First-principles data

With r²SCAN+rVV10, we obtain for the Co2FeSi(110)/InGaP2(100) [zincblende (110)] interface (remark: this method failed a lab check: work of separation) a work of separation of 2.27 J/m².
Calculations on the LaZn4/β-Ga2O3(001) contact with r2SCAN meta-GGA yield an interface energy of -1.98 J/m².
Calculations on the crystalline Hf3ZrN4/a-HfSiO4 interface, interfacial oxygen 4.5 nm⁻² with r²SCAN with HSE06 band edges (remark: a learned potential made the glass; doubtful) yield a hole barrier of 4.40 eV.
With r²SCAN+rVV10, we obtain for the TiTe2(0001)/MnF2(100) interface a shortest distance across of 3.10 Å and an interface dipole of -0.58 eV.
With r²SCAN with HSE06 band edges, we obtain for the Na/ZnO(10-10) contact (remark: this method failed its lab check) an electron barrier of -0.13 eV and a hole barrier of 2.63 eV.
Calculations on largely disordered PbZr on amorphous HfO2 with 2 O/nm² between them with r2SCAN meta-GGA (remark: a learned potential made the glass; this method failed its lab check) yield an effective work function of 3.681 eV.
With r2SCAN meta-GGA, we obtain for Al3Mg on amorphous Al2O3 (remark: a learned potential made the glass) a work function of the parted electrode of 3.729 eV and a unrelaxed work of separation of 1.648 J/m².
With r2SCAN meta-GGA, we obtain for Sb in place of Si at the interface of ZrSi(001) on Si(111) (0.49×10¹⁴ per cm²) (remark: the Fermi level reaches a band edge; an idealized interface; this method failed its lab check) a shift of the electron barrier (doped less clean) of -0.09 eV.
With r²SCAN+rVV10 with HSE06 band edges, we obtain for NaN3(01-12) on top of BiTaO4(010) a valence offset (film less substrate) of 0.40 eV and a conduction offset (film less substrate) of 1.43 eV.
Calculations on Pnma PtGe(011) on C2/c Nb2O5(100) with r²SCAN+rVV10 (remark: this method failed a lab check: work of separation) yield a work of separation of 0.69 J/m².
Calculations on the Ni4B3/6H-SiC(000-1) contact with r2SCAN meta-GGA yield an interface energy of 1.80 J/m².
Calculations on Pd(111) in contact with NiSi(111) with r²SCAN+rVV10 (remark: this method failed its lab check) yield a work of separation of 4.04 J/m², a work of adhesion (at most twice the metal's surface energy) of 3.78 J/m² and a contact angle of 0 degrees.
Calculations on TiAl(101) on AlF3(01−12) (rhombohedral trifluoride structure) with r²SCAN+rVV10 with HSE06 band edges yield an electron barrier of 2.36 eV.
With r²SCAN with HSE06 band edges, we obtain for the TiN/AlN(0001) contact (remark: this method failed its lab check) an electron barrier of 3.37 eV and a hole barrier of 2.24 eV.
With r²SCAN+rVV10, we obtain for F-43m ZnSe(110) on Pnma CaTiO3(001) a work of separation of 0.99 J/m², a shortest distance across of 2.01 Å and an interface dipole of 1.51 eV.
With r²SCAN+rVV10 with HSE06 band edges, we obtain for a SrPd5(0001) contact to Al2Ge2O7(11-1) (remark: this method failed a lab check: a barrier's change between two metals on one substrate) an electron barrier of 1.49 eV and a hole barrier of 4.17 eV.